{"compound": "wurtzite-stannite Ag2HgSe4Sn (2 3 0) surface", "method": "r2SCAN+rVV10", "surface energy [J/m2]": 0.34}
{"compound": "Gd3FeO6", "space_group": "Cmc21", "method": "HSE", "computed least direct gap [eV]": 4.49}
{"compound": "NZnZr3", "space_group": "Cmcm, no. 63", "method": "GGA-PBEsol", "volume [Å³/atom]": 16.6}
{"compound": "Al9Tb2Ti (1 1 0) surface", "space_group": "P4/mmm, no. 123", "method": "r²SCAN", "surface energy [J/m2]": 1.33}
{"compound": "Ag7KNb4O24Ta4", "space_group": "I4mm, no. 107", "method": "HSE", "magnetic moment [μB/atom]": 0.00}
{"compound": "CaN6Ti4", "space_group": "Cmcm, no. 63", "system": "neutral vacant N site (Va_{N})", "method": "r²SCAN", "change of the net moment by a vacancy [μB]": 0.00}
{"compound": "Mg3N2", "space_group": "Ia-3", "method": "evGW0", "computed band gap [eV]": 3.44, "experiment": "band gap = 2.8 eV (anti-bixbyite)"}
{"compound": "S4SiSr2", "space_group": "P2_1/m, no. 11", "method": "r2SCAN+rVV10, without spin-orbit coupling, over all directions", "electron effective mass [m_e]": 0.93}
{"compound": "Co3S4", "space_group": "Fd-3m", "system": "interstitial He", "method": "r²SCAN", "binding energy of one added He atom [eV]": -1.12, "volume that one added He atom takes up [Å³]": 5.4, "change of the cell's net moment with one He atom added [μB]": 0.00}
{"compound": "LiPtGa2", "space_group": "Fm-3m", "method": "r²SCAN", "formation energy [eV/atom]": -0.65}
{"compound": "AlCdCuTe3", "space_group": "Cm, no. 8", "method": "r2SCAN+rVV10", "density [g/cm³]": 5.52, "energy above competing phases [meV/atom]": 15, "cohesive energy [eV/atom]": 3.19}
{"compound": "Hf8NiSb5Zr2", "space_group": "I422, no. 97", "method": "r²SCAN", "formation energy [eV/atom]": -0.59}
{"compound": "CuHfIr (0 1 3) surface", "space_group": "Imma, no. 74", "method": "r²SCAN", "work function [eV]": 4.32}
{"compound": "Cu2Y2Zn (1 1 2) surface", "space_group": "Immm, no. 71", "method": "r2SCAN+rVV10", "surface energy [J/m2]": 1.37}
{"compound": "orthorhombic CaCl2", "space_group": "Pnnm", "method": "r²SCAN", "formation energy [eV/atom]": -2.74, "experiment": "formation enthalpy = -795 kJ/mol (298.15 K)"}
{"compound": "As2O8PbRa2 (10-11) surface", "space_group": "R-3m, no. 166", "method": "r²SCAN", "ionization potential [eV]": 5.13}
{"compound": "MnNaO8Se2", "space_group": "C2/m, no. 12", "method": "HSE", "computed band gap [eV]": 2.93}
{"compound": "AgZn4", "space_group": "Immm, no. 71", "method": "r²SCAN", "density [g/cm³]": 8.28, "energy above competing phases [meV/atom]": 39, "cohesive energy [eV/atom]": 1.75, "states at Fermi level [per eV per atom]": 0.25}
{"compound": "B6La4O15", "space_group": "C2/c, no. 15", "method": "LDA", "mean surface energy of the equilibrium shape [J/m²]": 0.98, "share of the equilibrium shape on its main form of face [%]": 36, "flatness of the equilibrium shape": 1.14, "elongation of the equilibrium shape": 1.389, "sphericity of the equilibrium shape": 0.87, "formation energy of a 5 nm particle [eV per atom]": -3.210}
{"compound": "BCo4U (10-13) surface", "space_group": "P6/mmm, no. 191", "method": "r²SCAN", "surface energy [J/m2]": 2.38}
{"compound": "Al3IrZr2", "space_group": "R-3m, no. 166", "method": "r²SCAN", "volume [Å³/atom]": 17.0}
{"compound": "CrB-type SiYb", "method": "r²SCAN", "magnetic moment [μB/atom]": 0.00}
{"compound": "AgInS4Zn2 (1 1 0) surface", "space_group": "I-4, no. 82", "method": "r2SCAN+rVV10", "surface energy [J/m2]": 0.95}
{"compound": "Rb4In2Te5", "space_group": "P-1", "method": "r2SCAN+rVV10", "density [g/cm³]": 4.37, "energy above competing phases [meV/atom]": 15, "cohesive energy [eV/atom]": 2.91}